Simulation summary

Task: estimate the HSE result for amorphous indium gallium zinc oxide (In:Ga:Zn = 10:1:1 in atomic ratio) with interstitial oxygen (at a site where it rests at charge 0 as a peroxide ion, with O bonded to Ga at 1.86 Å, In at 2.40 Å, and O bonded to Zn at 2.19 Å, In at 2.20 Å, In at 2.22 Å) (remark: a learned potential made the glass; not checked against measurements, and a related check on crystals missed; the RPA puts such levels lower in energy; one site in one model).
Answer: E_CBM - E(0/2−) 0.91 eV

Q: What does r²SCAN give for an O atom (bonded to 3 In and 1 Zn; 3.86 Å from the defect) at interstitial H (charge -1; as H on metal; nearest metals Ga at 1.6 Å, Zn at 1.8 Å, Zn at 2.5 Å, Ga at 2.6 Å and Zn at 2.7 Å) in a-InGaZnO4 (cooling rate 3 K/ps) (remark: such values missed their lab check; a learned potential made the glass; usually not the lowest form at this charge)?
A: The ¹⁷O QCC (C_Q) is 2.12 MHz and the η (EFG) is 0.47.

Task: estimate the vdW-DF2 result for HBr adsorbed on the clean Pt(111) surface (coverage 0.94 per nm², reacted: split into Br (on Pt) and H (on Pt), 1 Br-H bond opened).
Answer: length of the shortest adsorbate-to-surface H-Pt bond 1.56 Å

Task: estimate the transition-state theory on ωB97M-V//PBE0-D3(BJ) result for the gas-phase reaction SiMe2(NMe2)2 + HF → SiMeF(NMe2)2 + CH4 (remark: not checked against measurements; the barrier from the reactants' complex may be much higher).
Answer: log10 of the pseudo-first-order rate constant in s⁻¹ at 100 Pa of co-reactant and 200 °C -12.6, log10 of the pseudo-first-order rate constant in s⁻¹ at 100 Pa of co-reactant and 300 °C -10.0 and log10 of the pseudo-first-order rate constant in s⁻¹ at 100 Pa of co-reactant and 400 °C -8.2

Q: What does harmonic transition-state theory on optB88-vdW//rev-vdW-DF2 give for the reaction CH3N(CH)CH3* → CH3N(CH)CH2* + H* on Ni-terminated δ-Ni2Si(100) (axes b < a < c) (remark: the same calculation in rev-vdW-DF2 missed its lab check on barriers)?
A: The log10 kf(200 °C) in s⁻¹ is 4.9, the log10 kf(300 °C) in s⁻¹ is 6.2, the log10 kf(400 °C) in s⁻¹ is 7.0 and the log10 kb (s⁻¹ per site, unit coverages) at 300 °C is 8.0.

Q: What does HSE06 (partly with r²SCAN force constants) + T-matrix and Boltzmann transport give for H on O's site in β-Ga2O3 in C2/m (threefold (two tetrahedral Ga neighbors) O site, charge +1, no free-carrier scattering, 1e20 defects/cm³) (remark: the same calculation in r2SCAN missed its lab check on dopants that give free carriers; the defect's scattering is probably a little low)?
A: The mean phonon-defect scattering rate at 1.5 THz (force-constant perturbation only) is 0.92 ns⁻¹, the mean phonon-defect scattering rate at 2 THz (force-constant perturbation only) is 3.3 ns⁻¹, the mean phonon-defect scattering rate at 3 THz (force-constant perturbation only) is 41 ns⁻¹, the mean phonon-defect scattering rate at 4 THz (force-constant perturbation only) is 50 ns⁻¹ and the mean phonon-defect scattering rate at 6 THz (force-constant perturbation only) is 54 ns⁻¹.

Q: What does DD-r²SCAN give for Br replacing O in quartz (SiO2) in P3221, No. 154 (net spin 1 μB at charge 0 and 0 μB at charge -1) (remark: such values missed their lab check)?
A: The vertical emission energy for radiative electron capture at charge state 0 is 0.92 eV, the vertical absorption energy for exciting an electron from the defect at charge -1 to the conduction band is 5.72 eV, the Eem for hole capture at q = -1 (vertical, if radiative) is 4.86 eV and the vertical valence-band-to-defect transition energy, initial charge 0 is 9.66 eV.

Task: estimate the GGA-PBEsol result for Ti-substituted Pbca Hf0.5Zr0.5O2 (antipolar orthorhombic), Ti/(all cations) = 37.5% (stress-free, one quasi-random Ti12Hf10Zr10O64 cell) (remark: not checked against measurements).
Answer: energy referenced to the monoclinic P2_1/c phase 80.4 meV per formula unit

Q: What does r²SCAN with HSE06 band edges give for interstitial Ru in cubic CeO2 (remark: a further charge may be stable; a lower state may be missing)?
A: The q_max (stable charge states) is 4 e and the lowest thermodynamically stable charge state is 1 e.

Q: What does r²SCAN give for an O atom (bonded to 4 In; 3.55 Å from the defect) at interstitial H (charge +1; as a hydroxyl; nearest metals In at 2.6 Å, In at 2.6 Å, In at 2.9 Å, In at 3.2 Å and Ga at 3.4 Å) in non-crystalline In-Ga oxide of metal composition In:Ga = 2:1 (remark: such values missed their lab check; a learned potential made the glass)?
A: The ¹⁷O QCC (C_Q) is -2.13 MHz and the η (EFG) is 0.22.

Task: estimate the B2GP-PLYP-D3(BJ)//ωB97X-D3(BJ) result for gas-phase negative ion formation via e⁻ + TiCl4(CO) → TiCl3(CO)⁻ + Cl (remark: not checked against measurements).
Answer: thermochemical threshold Eth(0 K) 0.91 eV

Q: What does DD-PBE0 on HSE06 geometries give for a complex of a missing O atom and a missing O atom in hafnon (HfSiO4) (charge +1, spin 1/2, about C2v symmetry, nucleus: Hf with 6 O at 2.09 to 2.21 Å, 2.93 Å from the atom with the most spin) (remark: hardly checked against measurements for such a metal; the orbital term is left out, and may be large; the isotropic part lacks core polarization)?
A: The A_iso(¹⁷⁷Hf) is -31.8 MHz and the ¹⁷⁷Hf dipolar HFC A_dip (A∥ = A_iso + 2A_dip) is 3.12 MHz.

Task: estimate the HSE06 on r²SCAN geometries result for an In atom (bonded to 6 O; 3.58 Å from the defect) at interstitial H (charge +1; as a hydroxyl; nearest metals Ga at 2.6 Å, In at 2.6 Å, Ga at 2.7 Å, In at 2.8 Å and In at 3.0 Å) in amorphous In-Ga-Zn oxide (In:Ga:Zn = 2:3:1) (remark: such values missed their lab check, which had only other elements; a learned potential made the glass).
Answer: quadrupole coupling constant C_Q of ¹¹⁵In 220 MHz

Task: estimate the r²SCAN+rVV10 result for the 10-cation-layer free-standing (11-20) slab of hexagonal wurtzite AlN (P63mc) (in-plane lattice relaxed, with areas as cut, bare) (remark: this method missed its lab check).
Answer: Δd_1,2/d_bulk (cation layers counted from the surface, average of both surfaces) -15.4 %, Δd_2,3/d_bulk (cation layers counted from the surface, average of both surfaces) 3.8 %, Δd_3,4/d_bulk (cation layers counted from the surface, average of both surfaces) -1.1 %, Δd_4,5/d_bulk (cation layers counted from the surface, average of both surfaces) 0.2 % and Δd_5,6/d_bulk (cation layers counted from the surface, average of both surfaces) -0.4 %

Q: What does r²SCAN+rVV10 give for AlMe2(OiPr) adsorbed on bare C54-TiSi2(001) (coverage 0.64 per nm², intact) (remark: the thin slab distorts; the surface is metastable, as it has a lower form; a bond of the surface opens)?
A: The surface deformation energy is 0.67 eV, the E(adsorbate in adsorbed geometry) − E(relaxed free adsorbate) is 2.12 eV, the interaction energy of adsorbate and substrate frozen in their adsorbed geometries is -5.47 eV and the ΔEc,nl on adsorption (nonlocal dispersion term) is -0.63 eV.

Q: What does r²SCAN give for an unsupported (111) film with a thickness of 0.75 nm, made of Mo3Al in Pm-3n, No. 223 (11 atomic layers, both faces Al-terminated, 300 K, current along [10-1], by projection on atomic spheres) (remark: very sensitive to the Fermi level)?
A: The layer-resolved ballistic conductance fraction (layer 7 from the top, Al plane) is 0.2 %, the layer-resolved ballistic conductance fraction (layer 8 from the top, Mo plane) is 13.5 %, the layer-resolved ballistic conductance fraction (layer 9 from the top, Al plane) is 0.6 %, the layer-resolved ballistic conductance fraction (layer 10 from the top, Mo plane) is 24.9 % and the layer-resolved ballistic conductance fraction (layer 11 from the top, Al plane) is 0.8 %.